Simulation summary

the (100) Co₂ZrSi₂ surface (I4/mmm) (5.6 Å film) was studied in SevenNet-l3i5 (machine-learned potential), where its surface energy equals 2.17 J/m2.
Within PET-OMat-S (machine-learned potential), the (110) bcc indium surface (13.2 Å film) is found to have a surface energy of 0.27 J/m2. Experimentally, In (I4/mmm) has a mean surface energy of 0.63 J/m² (generally measured just below melting point).
Within GGA-PBE, the (001) surface of InNbO4 (P2/c) (10.4 Å film) is found to have a surface energy of 1.07 J/m2.
Within GGA-PBEsol, the (100) SrCu₂O₃ surface (Pmmn) (6.0 Å film) (remark: doubtful: it includes the strain energy of another functional's geometry) is found to have a surface energy of 1.12 J/m2.
the (11-20) TaSiC₂ surface (R3m) (9.6 Å film) was studied in MACE-MPA-0 (machine-learned potential), where its surface energy equals 1.64 J/m2.
the (0001) InGaO₃ surface (R-3) (14.1 Å film) was studied in GGA-PBEsol, where its surface energy equals 1.19 J/m2.
Within r²SCAN, the (110) surface of fluorite-type ScH2 (Fm-3m) (10.0 Å film) is found to have a surface energy of 1.34 J/m2.
Within DFT-LDA, the (11-20) In₂AlNP₂ surface (P3m1) (5.8 Å film) (remark: doubtful: it includes the strain energy of another functional's geometry) is found to have a surface energy of 0.94 J/m2.